Simulation summary

When Ni2S in Cmcm, no. 63 is calculated with DFT (r2SCAN), the DOS near E_F (about ±0.2 eV) is 0.913 states/eV per atom. We ran DFT-PBEsol on Ta3HfO8 in Cmmm, no. 65 (remark: doubtful: the cells may differ in a second way, such as a distortion that only some of them made, so their differences needn't come from the stated change) and found that its DOS near E_F (about ±0.4 eV) is 0.888 states/eV per atom. We ran DFT (r2SCAN) on MgCdH4F8 in F222, no. 22 and found that its volume per atom is 9.2 Å3/atom. We ran DFT (r2SCAN) on Fe3Ni in Immm, no. 71 (external pressure of 2 GPa) and found that its volume per atom is 11.4 Å3/atom. When FeCo2Ni9 in P4/mmm is calculated with PBEsol+SOC, the DOS near E_F (about ±0.4 eV) is 1.256 states/eV per atom, the maximum local spin moment is 2.756 μ_B and the largest absolute orbital contribution to an atom's magnetic moment is 0.103 μ_B. We ran GFN1-xTB (tight binding) on GeSi13 in Cm, no. 8 and found that its harmonic mean of the directional hole effective masses is 0.286 m0. When La2HfO2 in I4/mmm, no. 139 is calculated with v2-sregTM, the DOS near E_F (about ±0.2 eV) is 1.533 states/eV per atom. When RbSeO2F in P21/m, no. 11 (-0.8% (001) biaxial strain) is calculated with DFT (r2SCAN), the volume per atom is 19.9 Å3/atom. We ran DFT-PBEsol on Cu2CdSnTe4 in I-4 (remark: doubtful: it relaxed to a cell whose proportions differ from the given one's by over 8%) and found that its volume per atom is 29.4 Å3/atom. We ran CHGNet 0.3.0 (machine-learned potential) on Pt2CoRu5Al8 in I4/mmm (+2% biaxial strain in the (100) plane) and found that its strain energy is 6.754 meV per atom and its average in-plane stress (tensile positive) is 3.838 GPa. We ran hybrid DFT (HSE06) on Cu4Hg2SiGeS4Se4 in P1, no. 1 and found that its unit cell dimension a is 6.675 Å, its b-axis length is 6.735 Å, its c lattice constant is 7.971 Å, its ρ_calc is 5.821 g/cm³, its mean distance to the closest neighbouring atom is 2.306 Å and its d_min(Hg–first shell) is 2.574 Å. When Hf2TiO in Cc, no. 9 is calculated with DFT (r2SCAN), the DOS near E_F (about ±0.2 eV) is 0.370 states/eV per atom, the VRH shear modulus G is 71.17 GPa, the Young's modulus E in the Hill approximation is 185.5 GPa, the ν_H is 0.303, the longitudinal wave velocity of the polycrystalline aggregate is 4.803 km s⁻¹ and the transverse wave speed c_T in a polycrystalline solid is 2.553 km s⁻¹. We ran PET-MAD-S 1.6 (machine-learned potential) on ZrNbCAs in P63mc, no. 186 and found that its relative energy taking the P-3m1 atomic ordering with 10% unlike-species pairs as zero is 14.11 meV per atom. When Pd3Sb2S8 in P-3m1, no. 164 is calculated with optB88-vdW (remark: doubtful: it includes the strain energy of another functional's geometry), the formation energy from the elements is -0.21 eV per atom. When BaSbO3 in C2/m, no. 12 (+2.25% [001] uniaxial strain, lateral dimensions fixed) is calculated with DFT-PBEsol, the CBM effective mass is 0.26 m0. When CoGeF4 in Pmn21, no. 31 is calculated with DFT-PBEsol, the ρ_calc is 4.160 g/cm³, the mean distance to the closest neighbouring atom is 1.956 Å, the unit cell dimension a is 5.647 Å, the b-axis length is 5.621 Å, the c lattice constant is 5.220 Å and the average Co-site bond length (6 nearest neighbors) is 2.061 Å. When TaZnGa2 in P4/mmm, no. 123 (using the TaZnAl2 cell parameters) is calculated with WC, the DOS near E_F (about ±0.2 eV) is 0.496 states/eV per atom. We ran r2SCAN+rVV10 on MgPd4O8 in R-3m, no. 166 (+3.6% [11-20]/[1-100] shear strain) and found that its calculated bandgap energy is 0.00 eV. When CrCo2 in Cmcm is calculated with hybrid DFT (HSE06), the volume per atom is 10.1 Å3/atom. When Na2CuSnCl6 in R3, no. 146 (external pressure of 1 GPa) is calculated with DFT (r2SCAN), the unit cell dimension a is 6.690 Å, the c lattice constant is 17.90 Å, the ρ_calc is 3.166 g/cm³, the mean distance to the closest neighbouring atom is 2.537 Å, the d_min(Cu–first shell) is 2.441 Å and the maximum distance from Cu to its first-shell neighbors is 2.497 Å. When Cr8Ni in I4/mmm, no. 139 is calculated with MACE-MPA-0 (machine-learned potential) (remark: without LO-TO splitting), the highest phonon wavenumber at q = 0 (without LO–TO splitting) is 285 cm-1. When ZrSe2 in R-3m, no. 166 is calculated with PBEsol0, the calculated bandgap energy is 1.55 eV. In the lab, ZrSe2 (P-3m1) shows an optical gap of 1.2 eV (nominal composition, actually Se-deficient, optical measurements). We ran DFT (r2SCAN) on Ba2AuAg3Sn4 in P-4m2 and found that its DOS near E_F (about ±0.2 eV) is 0.486 states/eV per atom. We ran revTPSS on Ti3HfC3 in Cmcm, no. 63 and found that its calculated bandgap energy is 0.00 eV.